SiO$_{2}$ on (001)-oriented Si (structure model 2), Si dangling bond (backed by three Si, a centre of the Pb family) with added F near the interface, 1.3 Å into the Si from interface 2
functional: HISS
remark: one site in one model; shallow levels aren't counted; a lower structure may be missing
q for all E$_{F}$ within the Si band gap: 0.00 e

an O vacancy near the interface of HfO2/SiO2 on Si(001), 0.1 Å into the amorphous SiO2 from interface 1, the upper (001) face of Si against SiO2
functional: HSE06
remark: one site in one model; shallow levels aren't counted
q for all E$_{F}$ within the Si band gap: 0.00 e